| compound | symmetry | case | functional | remark | result |
|---|---|---|---|---|---|
| Al₅BN₃As₃ | P3m1, #156 | neutral N vacancy defect (site 1 of 3), 48-atom cell, from the pure elements | hybrid DFT (HSE06) | doubtful: it includes the strain energy of another functional's geometry | ΔEf 3.65 eV |
| InZnAu₂Ba | I-4m2, #119 | (100) slab, 9.0 Å film | vdW-DF-cx | - | electron work function 2.97 eV |
| c-Hf₃N₄ | - | Mn-on-Hf substitution, 1 in 12 | PBEsol+SOC | doubtful: the moment doesn't fit the electron count, so bands are partly filled on this k-mesh | cell spin magnetic moment 3.455 Bohr magnetons; largest atomic spin magnetic moment 3.294 Bohr magnetons; maximum absolute m_orb over all atomic sites 0.021 Bohr magnetons |
| Y2Sc5N7 | Immm | - | DFT (PBEsol) | - | mean density of states in a window of roughly ±0.4 eV centred on EF 0.045 states/eV per atom |
| AgMgSr₂ | Fm-3m, #225 | Cd-on-Mg substitution, 1 in 8 | r²SCAN+SOC | - | mean density of states in a window of roughly ±0.4 eV centred on EF 0.782 states/eV per atom |
| ordered InP₀.₅Sb₀.₅ | P2₁/m, #11 | - | PET-OMAD-S (machine-learned potential) | - | modulus of rigidity (Hill average) 16.54 GPa; Hill-averaged Young's modulus 44.85 GPa; isotropic Poisson ratio (VRH) 0.356; polycrystalline longitudinal sound velocity 3.324 km/s; shear sound speed (polycrystalline) 1.571 km/s; Debye characteristic temperature from elastic data 183.2 K |
| Re₂Mo₃S₁₀ | Cm, #8 | - | r²SCAN+D3(BJ) | - | cell parameter a 17.80 Å; unit-cell edge length b 3.150 Å; c lattice constant 9.614 Å |
| Fe₂Y₃Ge₇ | P2/m, #10 | Si-on-Ge substitution (site 4 of 4), 1 in 14 | DFT (r2SCAN) | - | substitutional energy -0.16 eV |
| RuNiAl12 | Amm2 | - | DFT (r2SCAN) | - | mean density of states in a window of roughly ±0.4 eV centred on EF 0.373 states/eV per atom |
| HgPF₆Br | P1, #1 | free-standing 2D crystal, 2 layers | rVV10 | - | cleavage energy Ecl 0.62 J/m2 |
| Pt₂RhMg₃ | P-3m1, #164 | (10-10) slab, 3.8 Å film | DFT (r2SCAN) | - | surface energy per unit area 1.79 J/m2 |
| La4PdPtN4 | Cmmm | - | LAK | doubtful: it includes the strain energy of another functional's geometry | mixing enthalpy with respect to I4/mmm La₂PtN₂ and I4/mmm La₂PdN₂ -1.549 meV atom⁻¹ |
| MgZrTiO5 | Cm | neutral Zr vacancy (site 2 of 2), 48-atom cell | DFT (r2SCAN) | - | average outward breathing displacement of the defect's nearest neighbours 0.135 Å; maximum displacement of a host atom from its unrelaxed position 0.309 Å |
| TiVO3 | R3c | - | hybrid DFT (HSE06) | not the ground state | calculated Eg 0.71 eV |
| WMo2Al8 | C2/m | - | BLYP | doubtful: it includes the strain energy of another functional's geometry | heat of formation -0.25 eV atom⁻¹ |
| CdGeO3 | C2/c | - | hybrid DFT (HSE06) | - | calculated direct band gap 3.471 eV |